compound  case  functional  remark  result
amorphous SiO2 with 4.1 OH per nm²  etch step (*O)2SiCl2 + HF(g) → (*O)SiCl2F + *OH (HF breaking the Si-O back bond; once the site has reacted with 1 HCl), at the Si that starts bonded to O at 1.60, O at 1.61, Cl at 2.02 and Cl at 2.04 Å, whose 1.61 Å bond breaks, 1.45 nm² cell  r2SCAN+rVV10  one patch of a glass that a learned potential made; one site of one small amorphous model; the surface is metastable, as it has a lower form; charges from the smooth valence density  transition-state Bader charge summed over all atoms of the incoming gas -0.08 e; overall Bader (AIM) charge on the atoms of gas-phase origin with the products adsorbed on the surface -0.15 e
(0001) surface of β-Si3N4 terminated by NH2 (6.0 nm⁻²) and NH (6.0 nm⁻²)  etch step (*N)2SiF2 + MeOH(g) → (*N)SiF2(OCH3) + *NH (MeOH breaking the Si-N back bond; once the site has reacted with 1 HF; the site also has a dative bond to *NH2), 1.50 nm² supercell  r2SCAN+rVV10  other bonds change too; charges from the smooth valence density  overall Bader (AIM) charge on the atoms of gas-phase origin with the products adsorbed on the surface -0.34 e